DFT results

crystal	case	theory	remark	isotropic 75As hyperfine splitting constant of the atom bearing the most spin density, in the +1 charge state [MHz]
C on Ga's site with added H near the interface of Al2O3 on cation-terminated In0.5Ga0.5As(001)	2.9 Å deep in In0.5Ga0.5As, from interface 1 at its cation-terminated top (001) face bordering Al2O3	HSE06	one site in one model; this method missed its lab check	62.5